Computed values

r²SCAN+rVV10 predicts that Sc5Sb4Te (No. 71) has a R(450 nm) of 42 %, a R(550 nm) of 43 %, a R(633 nm) of 41 % and a R(650 nm) of 40 %.
DFT (r2SCAN) gives KNi2P2 (C2/m) a R(450 nm) of 40 %, a R(550 nm) of 46 %, a R(633 nm) of 50 % and a R(650 nm) of 50 %.
DFT (r2SCAN) predicts that Ca8Au2N3 (calcium gold nitride) (No. 12) has a R(450 nm) of 28 %, a R(550 nm) of 18 %, a R(633 nm) of 15 % and a R(650 nm) of 13 %.
DFT (r2SCAN) gives Sc3MgS (Pm-3m) a R(450 nm) of 44 %, a R(550 nm) of 53 %, a R(633 nm) of 50 % and a R(650 nm) of 50 %.
DFT (r2SCAN) gives the Ho-Ga compound HoGa (No. 63) a R(450 nm) of 37 %, a R(550 nm) of 45 %, a R(633 nm) of 47 % and a R(650 nm) of 47 %.
DFT (r2SCAN) gives Sr2RhPdZn (Imm2) a R(450 nm) of 45 %, a R(550 nm) of 45 %, a R(633 nm) of 50 % and a R(650 nm) of 50 %.
r²SCAN+rVV10 gives La4Bi3N2 (C2/m) a R(450 nm) of 33 %, a R(550 nm) of 33 %, a R(633 nm) of 32 % and a R(650 nm) of 31 %.
DFT (r2SCAN) gives Mg4PdBi (C2/c) a R(450 nm) of 63 %, a R(550 nm) of 62 %, a R(633 nm) of 64 % and a R(650 nm) of 64 %.
DFT (r2SCAN) predicts that the La-Zn compound La3Zn11 (No. 71) has a R(450 nm) of 65 %, a R(550 nm) of 65 %, a R(633 nm) of 64 % and a R(650 nm) of 63 %.
DFT (r2SCAN) predicts that the Mg-Zn-In compound Mg3Zn2In (No. 65) has a R(450 nm) of 81 %, a R(550 nm) of 71 %, a R(633 nm) of 79 % and a R(650 nm) of 82 %.
DFT (r2SCAN) predicts that the Ni-Pd-Bi compound NiPd2Bi4 (No. 12) has a R(450 nm) of 64 %, a R(550 nm) of 69 %, a R(633 nm) of 70 % and a R(650 nm) of 70 %.
DFT (r2SCAN) predicts that the Ag-Au-Zn compound Ag5Au5Zn2 (No. 12) has a R(450 nm) of 56 %, a R(550 nm) of 86 %, a R(633 nm) of 91 % and a R(650 nm) of 91 %.
DFT (r2SCAN) gives Y6Cu5Ga (Cmmm) a R(450 nm) of 36 %, a R(550 nm) of 41 %, a R(633 nm) of 45 % and a R(650 nm) of 46 %.
DFT (r2SCAN) gives the La-Pd-Ga compound La6PdGa2 (No. 189) a R(450 nm) of 56 %, a R(550 nm) of 61 %, a R(633 nm) of 62 % and a R(650 nm) of 63 %.
DFT (r2SCAN) predicts that CaAu2Ga3 (C2/m) has a R(450 nm) of 64 %, a R(550 nm) of 65 %, a R(633 nm) of 65 % and a R(650 nm) of 65 %.
DFT (r2SCAN) predicts that the Sr-Au-Zn compound SrAuZn (No. 62) has a R(450 nm) of 63 %, a R(550 nm) of 55 %, a R(633 nm) of 51 % and a R(650 nm) of 52 %.
DFT (r2SCAN) predicts that the Ce-Ni-Sn compound Ce3Ni2Sn7 (No. 65) has a R(450 nm) of 50 %, a R(550 nm) of 55 %, a R(633 nm) of 57 % and a R(650 nm) of 57 %.
DFT (r2SCAN) gives Ba2CaZn3Ge4 (P-4m2) a R(450 nm) of 51 %, a R(550 nm) of 45 %, a R(633 nm) of 49 % and a R(650 nm) of 49 %.
DFT (r2SCAN) predicts that the Ca-Ag-Ga compound CaAg2Ga2 (No. 139) has a R(450 nm) of 58 %, a R(550 nm) of 68 %, a R(633 nm) of 69 % and a R(650 nm) of 68 %.
DFT (r2SCAN) gives the Fe-Ni compound Fe4Ni3 (No. 191) a R(450 nm) of 64 %, a R(550 nm) of 58 %, a R(633 nm) of 61 % and a R(650 nm) of 62 %.
DFT (r2SCAN) gives La3Cu4Sb4O2 (No. 139) a R(450 nm) of 46 %, a R(550 nm) of 47 %, a R(633 nm) of 50 % and a R(650 nm) of 49 %.
DFT (r2SCAN) gives LaY2Al3 (P4/mmm) a R(450 nm) of 60 %, a R(550 nm) of 63 %, a R(633 nm) of 62 % and a R(650 nm) of 62 %.
DFT (r2SCAN) predicts that Yb3Sn5 (Cmcm) has a R(450 nm) of 60 %, a R(550 nm) of 64 %, a R(633 nm) of 63 % and a R(650 nm) of 63 %.
DFT (r2SCAN) predicts that the Ta-Nb compound Ta2Nb (No. 164) has a R(450 nm) of 46 %, a R(550 nm) of 43 %, a R(633 nm) of 52 % and a R(650 nm) of 56 %.
DFT (r2SCAN) predicts that Rh2Ta9S6 (rhodium tantalum sulfide) (No. 189) has a R(450 nm) of 48 %, a R(550 nm) of 47 %, a R(633 nm) of 53 % and a R(650 nm) of 53 %.
DFT (r2SCAN) predicts that Hf5P6 (hafnium phosphide) (No. 12) has a R(450 nm) of 38 %, a R(550 nm) of 36 %, a R(633 nm) of 38 % and a R(650 nm) of 39 %.
DFT (r2SCAN) predicts that the Ga-Sn compound Ga5Sn (No. 65) has a R(450 nm) of 91 %, a R(550 nm) of 90 %, a R(633 nm) of 89 % and a R(650 nm) of 88 %.
DFT (r2SCAN) predicts that YRh6Ge3Si (P-6m2) has a R(450 nm) of 52 %, a R(550 nm) of 49 %, a R(633 nm) of 55 % and a R(650 nm) of 56 %.
DFT (r2SCAN) gives the La-Rh-Al compound La3Rh4Al7 (No. 12) a R(450 nm) of 52 %, a R(550 nm) of 58 %, a R(633 nm) of 61 % and a R(650 nm) of 61 %.
DFT (r2SCAN) gives SrPdAg4 (F-43m) a R(450 nm) of 50 %, a R(550 nm) of 63 %, a R(633 nm) of 69 % and a R(650 nm) of 70 %.
DFT (r2SCAN) gives the Nb-Mn-Fe-Sn compound NbMnFeSn (No. 216) a R(450 nm) of 51 %, a R(550 nm) of 47 %, a R(633 nm) of 53 % and a R(650 nm) of 53 %.
DFT (r2SCAN) gives Ti6Sn2C (titanium tin carbide) (No. 225) a R(450 nm) of 44 %, a R(550 nm) of 52 %, a R(633 nm) of 46 % and a R(650 nm) of 46 %.